Computed values

Al4Au3IrLa2 [No. 115], Ir_Al^{0} (site 1 of 3), 30-atom cell, from the pure elements | r2SCAN meta-GGA | defect formation energy: 1.73 eV
(100)-oriented PtSSn surface [No. 29], 9.2 Å film | HSE06 hybrid DFT (remark: doubtful: the k-points may have missed a band edge, or a crossing of bands) | computed energy gap: 0.54 eV
(001)-oriented FeNb2O6 surface [No. 12], 6.0 Å film | HISS | magnetic moment: 0.44 μB per atom
CaPbOPo [P4/nmm] | HSE06 hybrid DFT | cell volume per atom: 26.5 Å³ per atom
Nb4PdTa5 [No. 123] | DFT (PBEsol) | DOS near E_F (about ±0.2 eV): 1.054 states/eV per atom | Hill shear modulus: 54.15 GPa | Young's modulus (Voigt–Reuss–Hill average): 149.0 GPa | elastic stiffness c11: 283.0 GPa | elastic stiffness c12: 166.6 GPa | elastic stiffness c13: 156.2 GPa
(100)-oriented BeGeN2 surface [No. 33], 10.3 Å film | r2SCAN meta-GGA | E_vac − E_VBM: 5.65 eV
InNSr [No. 129] | rMS-RPBEl (remark: doubtful: it includes the strain energy of another functional's geometry) | E_f: -0.35 eV per atom
AlCo3 [No. 225], Cu_Co (next to 4 Al and 4 Co), 1 in 24 | HSE06 hybrid DFT | DOS near E_F (about ±0.4 eV): 0.364 states/eV per atom | spin polarization ratio near the Fermi energy: -39.72 % | cell spin magnetic moment: 40.66 μB | max. atomic spin moment m_s: 2.331 μB
As6Ga7P [No. 8] | DFT-LDA | computed largest spacing between adjacent energy levels near the Fermi level: 0.448 eV | computed energy of the lowest unoccupied state relative to the highest occupied state: 0.448 eV
MgPdPt6 [No. 225], V_Pd^{0}, 32-atom cell | HSE06 hybrid DFT | DOS near E_F (about ±0.4 eV): 0.708 states/eV per atom
(100)-oriented AgCu2Ni surface [No. 139], 9.3 Å film | HISS | DOS near E_F (about ±0.2 eV): 0.236 states/eV per atom
In2TeSe [R-3m], (11-20) surface, 4.2 Å film | r2SCAN meta-GGA | electron work function: 4.89 eV